Simulation summary

With PBE+D3, we obtain for Cs2LiInBr6 (space group Fm-3m) (remark: without LO-TO splitting) an ω_max(Γ) of 189 cm-1.

Calculations on NiAl (space group R-3m) with PBE yield a ρλ perpendicular to the c-axis of 7.651 10⁻¹⁶ Ω m² and a ρλ along the c-axis of 8.891 10⁻¹⁶ Ω m².

Calculations on GeSi2O6 (space group C222) with BLYP yield a calculated electronic band gap of 4.59 eV.

With r2SCAN, we obtain for hafnium zirconium carbide (HfZr3C4) (space group C2/m) a density of 8.036 g cm⁻³, an average nearest-neighbour interatomic distance of 2.337 angstrom, a cell parameter a of 11.01 angstrom, a b-axis lattice constant of 3.319 angstrom, a c-axis lattice parameter of 5.748 angstrom and a cell angle beta (conventional cell) of 100.0 deg.